{"formula": "intermetallic LaCoAl", "sg": "Pnma", "xc": "DFT-r2SCAN", "abs(C_Q) for Co [MHz]": 35.1, "highest NQR transition frequency for Co [MHz]": 7.50, "electric field gradient (EFG) V_zz at aluminum nuclei [×10²¹ V/m²]": -1.09, "electric field gradient asymmetry η at the aluminum nucleus": 0.17, "abs(C_Q) for Al [MHz]": 3.86, "highest NQR transition frequency for Al [MHz]": 1.15}
{"formula": "Na2MnI2Cl2", "sg": "C2/m", "xc": "r2SCAN+U+rVV10", "abs(C_Q) for Mn [MHz]": 43.3, "highest NQR transition frequency for Mn [MHz]": 13.0, "electric field gradient (EFG) V_zz at iodine nuclei [×10²¹ V/m²]": -19.1, "electric field gradient asymmetry η at the iodine nucleus": 0.03, "abs(C_Q) for I [MHz]": 318, "highest NQR transition frequency for I [MHz]": 95.4}
{"formula": "Ca2NiAsN", "sg": "P4/mmm", "xc": "DFT-r2SCAN", "abs(C_Q) for Ni [MHz]": 10.9, "highest NQR transition frequency for Ni [MHz]": 5.44, "electric field gradient (EFG) V_zz at arsenic nuclei [×10²¹ V/m²]": 19.1, "electric field gradient asymmetry η at the arsenic nucleus": 0.00, "abs(C_Q) for As [MHz]": 144, "highest NQR transition frequency for As [MHz]": 71.9}
{"formula": "intermetallic Zr4ZnAl", "sg": "I422", "xc": "DFT-r2SCAN", "abs(C_Q) for Zn [MHz]": 10.2, "highest NQR transition frequency for Zn [MHz]": 3.07, "electric field gradient (EFG) V_zz at aluminum nuclei [×10²¹ V/m²]": 1.67, "electric field gradient asymmetry η at the aluminum nucleus": 0.00, "abs(C_Q) for Al [MHz]": 5.90, "highest NQR transition frequency for Al [MHz]": 1.77}
{"formula": "lithium magnesium vanadium fluoride LiMgVF6", "sg": "P4_2nm", "xc": "r2SCAN+U", "abs(C_Q) for Mg [MHz]": 3.34, "highest NQR transition frequency for Mg [MHz]": 0.995, "electric field gradient (EFG) V_zz at vanadium nuclei [×10²¹ V/m²]": -9.28, "electric field gradient asymmetry η at the vanadium nucleus": 0.13, "abs(C_Q) for V [MHz]": 11.7, "highest NQR transition frequency for V [MHz]": 2.50}
{"formula": "intermetallic ZrVCo2", "sg": "Pnma", "xc": "DFT-r2SCAN", "abs(C_Q) for V [MHz]": 1.38, "highest NQR transition frequency for V [MHz]": 0.277}
{"formula": "intermetallic Mg3Ag4Zn2In2", "sg": "P-3m1", "xc": "DFT-r2SCAN", "abs(C_Q) for In [MHz]": 46.7, "highest NQR transition frequency for In [MHz]": 7.79}
{"formula": "Mn3AsN", "sg": "I4/mcm", "xc": "DFT-r2SCAN", "abs(C_Q) for N [MHz]": 0.311, "highest NQR transition frequency for N [MHz]": 0.269}
{"formula": "intermetallic MgZr3Ti2", "sg": "P4/mmm", "xc": "DFT-r2SCAN", "abs(C_Q) for Ti [MHz]": 2.57, "highest NQR transition frequency for Ti [MHz]": 0.550}
{"formula": "intermetallic CaAuIn", "sg": "P-6m2", "xc": "DFT-r2SCAN", "abs(C_Q) for In [MHz]": 359, "highest NQR transition frequency for In [MHz]": 59.8}
{"formula": "Rb3OCl", "sg": "Pnma", "xc": "r2SCAN+rVV10", "abs(C_Q) for Cl [MHz]": 1.23, "highest NQR transition frequency for Cl [MHz]": 0.700}
{"formula": "sodium beryllium antimonide NaBeSb", "sg": "P6_3/mmc", "xc": "DFT-r2SCAN", "abs(C_Q) for Be [MHz]": 1.11, "highest NQR transition frequency for Be [MHz]": 0.554, "electric field gradient (EFG) V_zz at antimony nuclei [×10²¹ V/m²]": 5.28, "electric field gradient asymmetry η at the antimony nucleus": 0.00, "abs(C_Q) for Sb [MHz]": 69.3, "highest NQR transition frequency for Sb [MHz]": 20.8}
{"formula": "Hf2FeCoIr2In2", "sg": "P-4m2", "xc": "DFT-r2SCAN", "abs(C_Q) for In [MHz]": 20.1, "highest NQR transition frequency for In [MHz]": 3.21}
{"formula": "rubidium sodium platinum phosphide RbNaPtP2", "sg": "Cmcm", "xc": "DFT-r2SCAN", "abs(C_Q) for Na [MHz]": 2.44, "highest NQR transition frequency for Na [MHz]": 1.24, "electric field gradient (EFG) V_zz at phosphorus nuclei [×10²¹ V/m²]": 4.21, "electric field gradient asymmetry η at the phosphorus nucleus": 0.70}
{"formula": "intermetallic ZrCuZn", "sg": "P-62m", "xc": "DFT-r2SCAN", "abs(C_Q) for Zn [MHz]": 7.15, "highest NQR transition frequency for Zn [MHz]": 2.15}
{"formula": "YRhGe", "sg": "Cmcm", "xc": "DFT-r2SCAN", "abs(C_Q) for Ge [MHz]": 21.1, "highest NQR transition frequency for Ge [MHz]": 3.38}